Calculated properties

| Compound | Symmetry | System | Theory | Remark | Result |
|---|---|---|---|---|---|
| V_O with 2 added F near the a-HfO2/a-SiO2 interface | - | 2.0 Å into the amorphous HfO2 from interface 1 | r²SCAN | one site in one model; shallow levels aren't counted | most stable defect charge state with the Fermi energy at the amorphous HfO2 valence-band edge 2 e; q at E_F = E_CBM of amorphous HfO2 0.00 e |
| OsAl | Pm-3m | isolated 3.15 nm thick (100) slab, 21 atomic layers, both faces Al-terminated, 300 K, current along [010] | PBEsol on rescaled r2SCAN geometries | not checked against measurements | ballistic conductance per unit width at E − E_F = -0.2 eV 51.2 G₀/nm; ballistic conductance per unit width at E − E_F = -0.1 eV 47.9 G₀/nm; ballistic conductance per unit width at E − E_F = +0.1 eV 41.8 G₀/nm; ballistic conductance per unit width at E − E_F = +0.2 eV 37.9 G₀/nm |
| reaction Zr(CH3)* + H* → Zr* + CH4* on Al-terminated D023-ZrAl3(110) | - | - | optB88-vdW//rev-vdW-DF2 | the same calculation in rev-vdW-DF2 missed its lab check; the saddle is only one stage's, and another may be higher; a lower minimum lies just before the saddle; DFT didn't follow the whole path | activation energy relative to the separately adsorbed reactants 0.55 eV |
| thermal ALD of CoAl on Al/Co-terminated CoAl(110) using CoH(PF3)4, AlCl3 and H2 in sequence | - | doses: 10 Pa for 2 s then 100 Pa for 10 s then 100 Pa for 10 s, with 5 s purges | a mean-field microkinetic model on r2SCAN+rVV10//rev-vdW-DF2 (worse than guessing on published processes) | this model missed its lab check; growth from the precursor alone may be false; the slab's lower magnetic state isn't used; no growth of CoAl, with solid Co2P favoured; that may be false, as this functional puts deposition too far uphill | net number of Al atoms deposited per unit area per cycle at 200 °C -0.0055 atoms/nm²; net number of Co atoms deposited per unit area per cycle at 200 °C 0.00 atoms/nm²; net number of Al atoms deposited per unit area per cycle at 300 °C -0.013 atoms/nm²; net number of Co atoms deposited per unit area per cycle at 300 °C 0.0072 atoms/nm² |
| the reaction 5 TiCl4(g) + 13 SiH3N(CH3)2(g) → Ti5Si3(s) + 13 CH3NCH2(g) + 10 SiCl2(g) + 26 H2(g) | - | - | CCSD(T) with measured sublimation enthalpies and rev-vdW-DF2's formation energy of the solid | - | reaction enthalpy at 298 K 31.52 eV |
| bare Pt(111) surface | - | Cl atom (bonded to 3 Pt of the surface; one of 2 alike) of reacted Cl2 (split into 2 × Cl (on Pt)), coverage 0.94 per nm² | PBEsol ΔSCF on r2SCAN+rVV10 geometries | other products may be lower | binding energy of the Cl 2p3/2 photoemission line (zero at the Fermi level, calibrated using one measured line) 198.52 eV |
| CH3OH* → CH3O* + H* on Ru(0001) precovered with 1.3 hfac nm⁻² | - | 1.59 nm² cell, hfac: hexafluoroacetylacetonate | harmonic transition-state theory on rev-vdW-DF2 | this method missed its lab check on clean surfaces' barriers; the barrier may be too high, as the path starts above the reactants' lowest state; any barrier to entering the layer is left out | common logarithm of the reaction probability per surface collision from the gas phase at 300 °C, layer blocking not included -1.6 |
| the gas-phase protolysis Ti(CH3)Cl3 + N2H4 → Ti(NH2NH)(CH3)Cl2 + HCl | - | - | ωB97M-V//ωB97X-D3(BJ) | this method missed its lab check on transition metals' reaction enthalpies | enthalpy of reaction at 298 K 20.4 kJ mol⁻¹; Gibbs free energy of reaction at 100 °C and 1 bar 24.0 kJ mol⁻¹; Gibbs free energy of reaction at 200 °C and 1 bar 24.9 kJ mol⁻¹; Gibbs free energy of reaction at 300 °C and 1 bar 25.6 kJ mol⁻¹; Gibbs free energy of reaction at 400 °C and 1 bar 26.2 kJ mol⁻¹ |
| zinc-blende boron phosphide | F-43m | substitutional La on the B site, charge +1, 1 unpaired electron, La relaxed off the site, no free-carrier scattering, 1e20 defects/cm³ | PBEsol (partly with r2SCAN force constants) + T-matrix and Boltzmann transport | the same calculation in r2SCAN missed its lab check on dopants that give free carriers; leaves out scattering by the defect's spin or reorientation; rough, as its electronic state depends on the k-points; sensitive to a small gap between the defect's levels | lattice thermal conductivity at room temperature with defect scattering from the mass difference only 132 W/m-K; κ_L (300 K, defect IFC perturbation only) 133 W/m-K |
| gaseous InMe(SiH3) | - | name: methyl(silyl)indium | binary-encounter-Bethe (BEB) theory on G0W0 levels//ωB97X-D3(BJ) | not checked against measurements | incident electron energy at maximum ionization cross section 62 eV |
| a-Ga-Zn-O (cation ratio Ga:Zn = 1:1) | - | Ga atom (neighbours O at 1.80, 1.91, 1.98, 2.03 and 2.09 Å; nearest metal Ga at 2.99 Å; 2.48 Å from the defect) at interstitial H (charge +1; as a hydroxyl; nearest metals Zn at 2.5 Å, Ga at 2.5 Å, Zn at 2.5 Å, Zn at 2.6 Å and Ga at 2.8 Å) | HSE06 ΔSCF on r2SCAN geometries | not checked against measurements; a learned potential made the glass; includes a lasting rearrangement of the glass; without the cell's charged background, about 0.2 eV higher per unit of positive charge | Ga 2p BE shift vs. mean Ga BE of the defect-free film 0.35 eV |
| cleavage of TaI5* into TaI4* + I* on an Al3Ta(110) slab terminated by Al and pre-covered by 5.0 C2H5 per nm² | - | 1.4 nm² cell | RPBE//rev-vdW-DF2 | the layer rearranges into a higher form than its reference, and a lower one may exist; the reactant is unbound in this method, so this means little | forward activation barrier from the adsorbed reactant 0.99 eV |
| a shorted capacitor of polar (Pca21) Hf0.5Zr0.5O2 (111) between Ru(0001) electrodes | - | 6 cation planes thick, ordered alloy, hcp Ru strained to fit the film, abrupt single-domain model, polarization counted from cubic fluorite, with V in place of all the outermost cations and 1/2 O added for each outermost cation at its top interface, polarized away from the top interface | PBEsol on r2SCAN+rVV10 geometries | the same calculation in HSE06 missed its lab check; sensitive to spin | n-type SBH (polarization away from the interface) 1.78 eV; φ_Bn at the interface where P points from the film into the electrode 1.79 eV; hole SBH at the interface on the tail side of the polarization vector 2.18 eV; Φ_p (P pointing toward the interface) 2.18 eV |
| SiO2(101) (α-cristobalite, 4.9 single silanols/nm²) | - | band of the skeletal bend at CH bonded to two C and Hf (the lower in wavenumber of 2 such; 2 modes per cell) at the reacting site after the step O-Hf(C5H5)(NMe2)(OH)* + H2O → O-Hf(C5H5)(OH)2* + HNMe2 (earlier: HfCp(NMe2)3 binds at O-H and loses NMe2 as HNMe2, then H2O replaces the grafted group's NMe2 with OH, releasing HNMe2), 1.6 nm² cell | GGA-PBEsol | not checked against measurements; the product may have lower forms | infrared band strength per cell for out-of-plane polarisation 0.1 km/mol |
| O(Al)2 dangling-bond defect near the a-Al2O3/ML-WSe2 interface | - | 1.3 Å into the amorphous Al2O3 from interface 1, total charge 0, reaction: O-H → bare O + H on a nearby anion | HSE06+D3(BJ) | one path at one site in one model; may include a change elsewhere in the stack; not checked against measurements | E_TS − E_IS 0.58 eV; energy of the transition state relative to the final state 0.50 eV; reaction energy ΔE_r (E_FS − E_IS) 0.08 eV |
| a-Ga-Zn-O (cation ratio Ga:Zn = 1:5) | - | O atom (bonded to 1 Ga and 3 Zn; 2.81 Å from the defect) at an O vacancy with one H 2.4 Å away (charge -1; as H on metal; the missing O was bonded to 4 Zn; the metals nearest to the vacant site are Zn at 1.6 Å, Zn at 1.6 Å, Zn at 1.8 Å, Zn at 2.3 Å and Zn at 3.2 Å) | r²SCAN | such values missed their lab check; a learned potential made the glass; the structure isn't a minimum in HSE06; it may ionize in a larger cell; metals trap two of the electrons, and in HSE06 such forms are almost never as stable as charge +1; the sign means little, as η is near 1 | ¹⁷O NMR quadrupolar coupling parameter C_Q -3.18 MHz; quadrupole asymmetry parameter η 0.96 |